Calculated properties

Compound  Space group  Case  Method  Result  experiment
Co-Pt-Ni compound Co<sub>2</sub>PtNi<sub>2</sub>  No. 12  -  HSE06  computed energy gap 0.00 eV  -
Co2CuAl2  I4/mmm  (110) surface, 8.0 Å film  vdW-DF2  electronic density of states near the Fermi level (within about 0.2 eV) 0.661 states/eV per atom; DOS spin polarization near E<sub>F</sub> -37.81 %; largest local spin magnetic moment μ<sub>spin</sub> 1.262 μB  -
ordered Mg<sub>2</sub>In<sub>2.5</sub>Ga<sub>0.5</sub>  No. 2  neutral In-on-Mg antisite (next to 1 Ga, 8 In and 3 Mg), 30-atom simulation cell  r²SCAN  average outward displacement of the defect's nearest neighbors 0.034 Å; largest atomic shift in the host crystal 0.109 Å  -
Hf1 Se6 Te2 Zr3  No. 156  P substitutional on Se (site 2 of 6), sublattice concentration 1/18  rVV10  substitutional energy 1.22 eV  -
S1 Sb2 Se1 Te1  No. 6  -  HSEsol  computed energy gap 0.41 eV  -
Ag  Fm-3m  (311) surface, 4.9 Å film  r²SCAN  work function φ 4.17 eV  Ag (Fm-3m): work function = 4.26 eV (flagged relatively uncertain, photoemission)
HfNb<sub>2</sub>C<sub>3</sub> (hafnium niobium carbide)  No. 164  (10-10)-oriented surface, 5.5 Å slab  HSE06  electronic density of states near the Fermi level (within about 0.2 eV) 0.378 states/eV per atom  -
Sc-Fe-Ga compound Sc<sub>4</sub>FeGa  No. 15  (010)-oriented surface, 11.5 Å slab  GGA-PBEsol  surface energy σ 0.98 J m⁻²  -
Pb1 Po1(001) surface  No. 225  9.9 Å slab  GGA-PBEsol  surface energy σ 0.26 J m⁻²  -
Ta-Pd compound TaPd  No. 129  (100)-oriented surface, 8.2 Å slab  GGA-PBEsol  surface energy σ 2.77 J m⁻²  -
Cs1 H1 P1  No. 1  Ba substitutional on Cs (10-fold site), sublattice concentration 1/12  SG4  computed largest gap near E<sub>F</sub> 1.801 eV; computed gap between the highest occupied and lowest unoccupied levels 0.000 eV  -
Ca1 Ge1 O4 Pb1  No. 43  -  optB86b-vdW  mean atomic volume 15.1 Å³/atom  -